Simulation summary

formula	case	functional	remark	result
bare WC(0001), ending in W	surface W atom (bonded to 3 C; level with the surface's top heavy atom; one of 12 alike)	RPBE ΔSCF on r2SCAN+rVV10 geometries	its lab check passed, but had no case like this; the slab is probably too thin, so it may be 0.4 eV off	core-level W 4f7/2 binding-energy shift (relative to the substrate's own line) -0.03 eV
(11-21)[1-100] symmetrical tilt boundary in hexagonal close-packed rhenium	-	DFT-r2SCAN	-	shortest Re-Re distance 2.56 Å
gaseous Cu(dmap)2	10 Pa in 100 Pa of N2, dmap: 1-dimethylamino-2-propoxide	unimolecular rate theory on PBE0-D3(BJ)	the same calculation in ωB97M-V missed its lab check on main-group rates	log10 of the total one-step unimolecular decomposition rate in s⁻¹ (100 °C) -6.8; log10 of the total one-step unimolecular decomposition rate in s⁻¹ (200 °C) -2.4; log10 of the total one-step unimolecular decomposition rate in s⁻¹ (300 °C) 0.4; log10 of the total one-step unimolecular decomposition rate in s⁻¹ (400 °C) 2.4; temperature at which the total one-step unimolecular decomposition rate reaches 0.01 s⁻¹ 215 °C
reaction NiCp2* → Ni(Cp)* + (Cp)* on Ni/Si-terminated NiSi(111) precovered with 1.9 (Cp) per nm²	surface cell area 1.54 nm²	optB88-vdW//rev-vdW-DF2	the same calculation in rev-vdW-DF2 missed its lab check on clean surfaces' barriers; DFT didn't follow the whole path	activation barrier from the adsorbed reactant 1.32 eV
low quartz (SiO2)	substitutional Ga impurity at the Si site paired with a substitutional N impurity at the O site, charge -1, spin 1/2, about C1 symmetry, nucleus: Si with 3 O at 1.62 to 1.63 Å and 1 N at 1.69 Å, 1.69 Å from the atom with the most spin	PBEsol on HSE06 geometries	the isotropic part lacks core polarization	isotropic ²⁹Si hyperfine coupling a 40.9 MHz; axial ²⁹Si hyperfine coupling b (A∥ = a + 2b) 1.57 MHz
the gas-phase dissociative ionization e⁻ + As(iPr)Cl2 → As(iPr)Cl⁺ + Cl + 2 e⁻	-	CCSD(T)//ωB97X-D3(BJ)	not checked against measurements	thermochemical threshold energy at 0 K 11.28 eV
gaseous 2-dimethylaminoethanol (Hdmae)	C atom (bonded to 2 H, N and C), isolated molecule	r2SCAN+rVV10	-	shortest bond length C-H 1.09 Å; longest bond length C-H 1.11 Å; bond length C-N 1.46 Å; bond length C-C 1.52 Å
pair of neutral Li and Cs atoms in vacuum	lowest potential curve found, separated-atom asymptote set to zero	scalar-relativistic r2SCAN	not checked against measurements	interaction energy (1.4 Å apart) 13.53 eV; interaction energy (1.5 Å apart) 9.854 eV; interaction energy (1.6 Å apart) 7.219 eV; interaction energy (1.8 Å apart) 4.006 eV; interaction energy (2 Å apart) 2.380 eV; interaction energy (2.2 Å apart) 1.512 eV